intermetallic Pd$_5$ZnIn$_4$ (P4/mmm, #123); r2SCAN meta-GGA; volume: 17 Å³/atom
Sc6GeAs2Se3 (C2/m); r2SCAN meta-GGA; C11: 185 GPa; C12: 34.5 GPa; C13: 36.9 GPa; C22: 161 GPa; C23: 65.5 GPa; C33: 155 GPa
Fe3Ni3Pt2 (Pmmm); r2SCAN meta-GGA; net magnetic moment μ: 1.6 Bohr magnetons per atom
KNaAgCl$_3$ (potassium sodium silver chloride) (P2$_1$/m, #11); r²SCAN+rVV10; energy separation ΔE to the next valence band: 0.08 eV